Computed values

Cu2InSc2 in P42/mnm by DFT (r2SCAN) → resistivity × MFP, worst axis 24.0 ×10⁻¹⁶ Ω m²